Computed values

We ran r2SCAN+rVV10 on bis(acetylacetonato)dioxomolybdenum adsorbed on a full inhibitor layer of aniline (bound by aniline → C6H6N* + ½ H2; 4.5 per nm²) on bare TiN(100) (1.78 nm² cell) (remark: its electronic state is in doubt) and found that its shortest distance from the molecule's C to an inhibitor's H is 2.47 Å, its height of the precursor's Mo above the undisturbed layer's top heavy atom is 3.5 Å and its net Bader charge of the adsorbed molecule is -0.02 e.